First-principles data

Calculations on the (010) facet of NbW2Mo3 (Cmmm, no. 65) (t_film = 19.0 Å) with r²SCAN+D3(BJ)-ATM yield an E_surf of 4.48 J m⁻². With PBEsol+D3, we obtain for the (110) facet of La3AuS6 (P-1, no. 2) (t_film = 10.7 Å) (remark: doubtful: it includes the strain energy of another functional's geometry) an E_surf of 0.84 J m⁻². Calculations on the (10-10) facet of Ta4W5 (P-3m1, no. 164) (t_film = 15.7 Å) with GGA-PBEsol yield an E_surf of 3.63 J m⁻². With PET-OMat-S (machine-learned potential), we obtain for the (11-20) facet of RuCo2Ni (R3m, no. 160) (t_film = 3.8 Å) an E_surf of 2.47 J m⁻².